First-principles data

compound; symmetry; theory; magnetic moment [μ_B/atom]
Zr12Co6Sn; Im-3; r2SCAN; 0.0
FeCu2; I4/mmm; r2SCAN; 1.0
Ba4FePu3O12; P-1; r²SCAN+U; 0.7
CoIn8; P-62m; r2SCAN; 0.0
MnNi9Sn2; P4/mmm; r2SCAN; 0.6
Mn2As2O7; C2/m; r²SCAN+U; 0.0
Na2Cu2(P2O7)F2; C2/c; r2SCAN; 0.0
CrPd3Au12; P4/mmm; r2SCAN; 0.0
Tl2U2SnSe6; C2/m; r²SCAN+rVV10; 0.0
ZrMnAl2; Cmcm; r2SCAN; 0.7
SrPa(BO3)2; R-3; r2SCAN; 0.1
AuSiF6; P-1; r2SCAN; 0.0
VTeSe4; C2/m; r²SCAN+rVV10; 0.2
Sr2CeBiO6; P21/c; r2SCAN; 0.0
RbNa2CeCl6; R3; r²SCAN+U; 0.1
FeClO2; P2/c; r²SCAN+U; 0.0
Hf6InSn; Pm-3; r2SCAN; 0.1
TaV4Ga3; Immm; r2SCAN; 0.0
Nb3WTe6Se2; Imm2; r²SCAN+rVV10; 0.0
YbRe3O12; P63/m; r2SCAN; 0.1
Fe4NiPd2Pt2; C2/m; r2SCAN; 1.6
Sc4FeZn3; P4/mmm; r2SCAN; 0.1
Fe6ZnInN2; R-3m; r2SCAN; 0.0
Rb3MnBr5; I4/mcm; r²SCAN+U+rVV10; 0.0
RbV5S8; Cm; r2SCAN; 0.1
Cs3OsF7; P4/mbm; r2SCAN; 0.2
Rb2CrO3; C2/c; r²SCAN+U; 0.3
K2Cu3CoF12; P-1; r²SCAN+U; 0.1
Ti4SnS8; R-3m; r2SCAN; 0.1
K2MnUTe4; P2/m; r²SCAN+rVV10; 0.9
hexagonal Laves phase YbOs2; -; r2SCAN; 0.0
CeIr3Si2; P6/mmm; r2SCAN; 0.0